{"compound": "Pt7In", "space_group": "Fm-3m, no. 225", "system": "Ge-on-In substitution, 1 in every 4 substituted", "method": "DFT-PBEsol", "density of states within about 0.4 eV of the Fermi level [states/eV per atom]": 1.008}
{"compound": "BaSrPtO3", "space_group": "C2/m, no. 12", "system": "(100) surface, slab thickness = 6.5 Å", "method": "DFT (r2SCAN)", "calculated smallest direct gap [eV]": 1.147}
{"compound": "Li4UO5", "space_group": "I4/m, no. 87", "system": "(110) surface, slab thickness = 4.7 Å", "method": "sX-LDA", "electron affinity [eV]": 2.8}
{"compound": "La2NiGa6", "space_group": "Fm-3m", "system": "(111) surface, 20.4 Å film", "method": "BEEF-vdW", "remark": "doubtful: it includes the strain energy of another functional's geometry", "surface energy [J/m²]": 1.1}
{"compound": "Ag2ZnSiTe4", "space_group": "I-4", "system": "Sb substituting for Si, 20% Sb", "method": "DD-r2SCANH", "remark": "doubtful", "calculated widest gap near the Fermi level [eV]": 0.640, "calculated gap between filled and empty levels [eV]": 0.640}
{"compound": "Nb3CoBi", "space_group": "P2_1/m, no. 11", "method": "DFT (r2SCAN)", "mean distance from Bi to its 9 nearest neighbours [Å]": 3.007}
{"compound": "La2Y2Sc2O9", "space_group": "Cm", "method": "DFT (r2SCAN)", "lattice constant a [Å]": 18.28, "lattice constant b [Å]": 3.880, "lattice constant c [Å]": 6.164}
{"compound": "TiWN2", "space_group": "P3m1, no. 156", "system": "(11-20) surface, slab thickness = 7.6 Å", "method": "DFT-PBEsol", "surface energy [J/m²]": 1.5}